Sc6As2PSe3 [C2/m] (+2.4% uniaxial strain along [100]) was studied in r2SCAN+D3(BJ), where its density of states within about 0.4 eV of the Fermi level equals 0.395 states/eV per atom, its energy relative to the unstrained cell equals 5.384 meV/atom and its uniaxial stress, positive in tension equals 3.624 GPa.
TiPd₂Zn [I4/mmm, No. 139] was studied in DFT-LDA, where its density of states within about 0.4 eV of the Fermi level equals 0.726 states/eV per atom.
Mg₂Sc₂Co [I4/mmm, No. 139] was studied in DFT-LDA, where its density of states within about 0.4 eV of the Fermi level equals 0.639 states/eV per atom, its spin polarisation near the Fermi level equals -2.89 % and its largest spin moment on one atom equals 0.789 μB.
Zr₃Ge₃Ta₂C₂ [Fmmm, No. 69] was studied in HISS, where its density of states within about 0.4 eV of the Fermi level equals 0.544 states/eV per atom.
Ga₆N₂P₃As [P3m1, No. 156] was studied in r2SCAN meta-GGA, where its density of states within about 0.4 eV of the Fermi level equals 0.047 states/eV per atom.
Within r2SCAN meta-GGA, Sc₆SbAs₂Se₃ [C2/m, No. 12] is found to have a density of states within about 0.4 eV of the Fermi level of 0.439 states/eV per atom.
NbRh₂Al₃ [P4/mmm, No. 123] was studied in r2SCAN meta-GGA, where its density of states within about 0.4 eV of the Fermi level equals 0.354 states/eV per atom and its highest zone-centre vibration of the computed cell equals 402.8 cm⁻¹.
Within v2-sregTM, Sr₂RuCdO₆ [C2/m, No. 12] is found to have a density of states within about 0.4 eV of the Fermi level of 0.356 states/eV per atom, a spin polarisation near the Fermi level of 95.42 % and a largest spin moment on one atom of 1.345 μB.
Ca₄Au₄Bi₃As [Imm2, No. 44] was studied in GGA-PBEsol, where its density of states within about 0.4 eV of the Fermi level equals 0.217 states/eV per atom.
Within HSE06 hybrid DFT, Pt₂ZnAl [P4/mmm, No. 123] is found to have a density of states within about 0.4 eV of the Fermi level of 0.202 states/eV per atom and a highest zone-centre vibration of the computed cell of 308.6 cm⁻¹.
Within HSE06 hybrid DFT, Pt₃Au₆ZnHg₂ [Cmm2, No. 35] (+2% (100) biaxial strain, out-of-plane dimension fixed) is found to have a density of states within about 0.4 eV of the Fermi level of 0.256 states/eV per atom, an energy relative to the unstrained cell of 11.39 meV/atom and a mean in-plane stress, positive in tension of 4.962 GPa.
Co₂CuAl [Fmmm, No. 69] was studied in GGA-PBEsol (remark: doubtful: it relaxed to a cell whose proportions differ from the given one's by over 8%), where its density of states within about 0.4 eV of the Fermi level equals 1.246 states/eV per atom, its spin polarisation near the Fermi level equals -66.75 % and its largest spin moment on one atom equals 1.025 μB.
Within rev-vdW-DF2, TaNbPt₂Au₈ [C2/m, No. 12] (lattice fixed to that of TaNbPt₂Pd₈) is found to have a density of states within about 0.4 eV of the Fermi level of 0.655 states/eV per atom.
Sc₄Mo₄Sn₃Ge [I4mm, No. 107] (lattice fixed to that of Sc₄Nb₄Sn₃Ge) was studied in HSE06 hybrid DFT, where its density of states within about 0.4 eV of the Fermi level equals 0.648 states/eV per atom.
Mo₃SnS₆Se₂ [P3m1, No. 156] was studied in DFT-LDA, where its density of states within about 0.4 eV of the Fermi level equals 0.085 states/eV per atom.
InCoCu₂Sn₈ [I4/mmm, No. 139] was studied in GGA-PBEsol, where its density of states within about 0.4 eV of the Fermi level equals 0.540 states/eV per atom.